With r²SCAN ΔSCF on r²SCAN+rVV10 geometries, we obtain for a C atom (in C4H10AlO; bonded to 3 H and C; one of 2 alike) of the adsorbed product of the step N-H* + AlMe2(OiPr) → N-AlMe(OiPr)* + CH4 on NH-terminated TiN(111) (1 ML of NH on the sites of the next N layer) (θ = 1.08 nm⁻²) (remark: not checked against measurements; an idealized termination; the product may have lower forms) an initial-state part of the C 1s shift (relative to C bonded to 3 H and C in gaseous AlMe2(OiPr), after adding the adsorbate-free surface's work function) of -0.79 eV.
With r²SCAN ΔSCF on r²SCAN+rVV10 geometries, we obtain for a C atom (in a molecule with no bond to the surface; bonded to O and Co; one of 6 alike) of intact adsorbed dicobalt hexacarbonyl tert-butylacetylene on a-SiO2 (4.1 OH/nm²) (θ = 0.69 nm⁻²) (remark: not checked against measurements; one small patch, and a learned potential made the glass; the surface is metastable, as it has a lower form) an initial-state part of the C 1s shift (relative to C bonded to O and Co in gaseous CCTBA, a mean over 6 such atoms) of 0.02 eV.
With r²SCAN ΔSCF on r²SCAN+rVV10 geometries, we obtain for a C atom (in C7H11NZr; bonded to H, 2 C and Zr; one of 5 alike) of the adsorbed product of the step O-H* + O-Zr(C5H5)(NMe2)2* → (O)2Zr(C5H5)(NMe2)* + HNMe2 (earlier: ZrCp(NMe2)3 binds at O-H and loses NMe2 as HNMe2) on hydroxylated hexagonal La2O3(0001) surface at a coverage of 10.0 OH nm⁻² (θ = 0.83 nm⁻²) (remark: not checked against measurements; one of several forms of this termination; the surface is metastable, as it has a lower form; the product may have lower forms) an initial-state part of the C 1s shift (relative to C bonded to H, 2 C and Zr in gaseous ZrCp(NMe2)3) of -0.93 eV.
With r²SCAN ΔSCF on r²SCAN+rVV10 geometries, we obtain for a C atom (bonded to O and 2 C, and to O of the surface) of intact adsorbed hexafluoroacetylacetone (enol) on bare Cu2O(111) surface (θ = 0.81 nm⁻²) (remark: not checked against measurements; another termination may be more stable; the surface is metastable, as it has a lower form; includes a rearrangement of the slab; at best metastable, as a reacted form is lower) an initial-state part of the C 1s shift (relative to C bonded to O and 2 C in gaseous Hhfac, 1.23, 1.43 and 1.54 Å from its heavy neighbours) of 0.73 eV.
With r²SCAN ΔSCF, we obtain for substitutional hafnium on the gallium site adjacent to substitutional carbon on the oxygen site (Hf_Ga–C_O) in β-Ga2O3 (charge -1, on the Ga site with 6 O at 1.94 to 2.08 Å and the O site with 4 Ga at 1.87 to 2.08 Å, atom: C with 3 Ga at 1.86 to 1.97 Å and 1 Hf at 2.10 Å, part of the defect) (remark: such values missed their lab check) an initial-state part of the C 1s shift (relative to interstitial C at charge +4) of -10.58 eV.